Calculated properties

* bilayer of BiTeI (Te-Bi-I from the bottom) in AbC BcA stacking, stacking listed bottom to top, anions in uppercase: optB86b-vdW (remark: not checked against measurements; sensitive to the choice of valence shells) interlayer sliding energy measured from the AbC AbC registry 10.11 meV per unit cell, interlayer separation measured between the facing planes of atoms 3.261 angstrom